Calculated properties

We ran PET-MAD, by classical dynamics at 300 K on LaBi2SbO6 (space group P21) (temperature: 2400) and found that its linear CTE at 300 K (MD, universal potential) is 25.5 ppm/K.